First-principles data

YScB₂O₆ [R3̄] by Boltzmann equation in r²SCAN => fraction of the phonon thermal conductivity carried by interband tunneling at 300 K (r2SCAN BTE) 4.01 %, anisotropy factor κ_lat(max)/κ_lat(min) at T = 300 K from the BTE with the r2SCAN meta-GGA 1.22, lowest directional κL at 300 K (r2SCAN, phonon BTE) 7.65 W m⁻¹ K⁻¹, mean fractional phonon linewidth at T = 300 K from r²SCAN Boltzmann transport calculations 1.70 %, average lattice thermal conductivity at 300 K (r2SCAN) 8.77 W m⁻¹ K⁻¹
pyrochlore lanthanum cerate by r2SCAN => volume per atom 15.9 Å^3/atom
scandium aluminate perovskite by PBE0 => calculated band gap 7.38 eV
Si₂Te [Cmcm], temperature: 300, grain: 1 by r²SCAN+rVV10 (remark: without scattering by electrons) => lattice contribution to the thermal conductivity at 300 K, maximized over direction (Boltzmann equation, r2SCAN functional) 25.36 W m⁻¹ K⁻¹, direction-averaged phonon thermal conductivity of the isotopically pure crystal at 300 K from the Boltzmann transport equation with r2SCAN 16.05 W m⁻¹ K⁻¹, κph,a (300 K, r2SCAN BTE) 25.36 W m⁻¹ K⁻¹, κph(300 K) parallel to b from the Peierls–Boltzmann equation at the r²SCAN level 1.30 W m⁻¹ K⁻¹, r2SCAN BTE lattice thermal conductivity along c at 300 K 17.78 W m⁻¹ K⁻¹
TiBa₃O₅ [I4/mcm] by r²SCAN with the gap of HSE06, with independent particles => largest principal refractive index in the long-wavelength limit 1.96, Wemple–DiDomenico oscillator energy 9.4 eV
Ba3GeO4 [Pmn21] by Meep, on r²SCAN with the gap of HSE06 => efficiency of one zone of a flat lens at a wavelength of 633 nm 28.8 %
PS₂ [P2₁] by AMSET without the carriers' screening of phonons (r²SCAN's bands fitted to HSE06's, with spin-orbit coupling) => AMSET-calculated hole mobility μh at 600 K 6 cm2/V·s, p-type PF_max (AMSET, 600 K) 3.6 μW/(cm K²), AMSET thermopower at 600 K for 10¹⁹ cm⁻³ hole doping 456 uV/K, dimensionless figure of merit at 600 K, optimized over hole concentration, for an assumed phonon thermal conductivity 0.20, μh (AMSET, 600 K, second-best axis) 7 cm2/V·s, Fröhlich scattering rate for holes in the pristine material at 600 K 142.3 per ps
LiGe3SbTe5 [R3m] by strained cells' stresses (r²SCAN+rVV10) => P-wave modulus M as provided to AMSET 66 GPa
Ta₂ThO₇ [C2/m] by HSE06 => calculated minimum direct band gap 4.27 eV, calculated band gap in the presence of spin-orbit coupling 4.26 eV, mass per unit volume 9.43 g/cm3, energy relative to the most stable decomposition products -15 meV per atom
ZnCoMg [Imma] by r2SCAN => mass per unit volume 5.75 g/cm3, energy relative to the most stable decomposition products -3 meV per atom, cohesive energy per atom 2.71 eV atom⁻¹, D(EF) 0.34 per eV per atom
Pd₃Ca₂O₈ [C2/m] by r2SCAN => mass per unit volume 5.29 g/cm3, energy relative to the most stable decomposition products 5 meV per atom, cohesive energy per atom 4.43 eV atom⁻¹
Sc₅SiSe₅ [C2/m] by r2SCAN => width of the transparency window above the lowest plasmon 0.12 eV, width of the energy window where the principal components of Re ε differ in sign 0.00 eV, metric chroma (C*) 2, color coordinate L* 63.3, redness (a*) -1, b* -2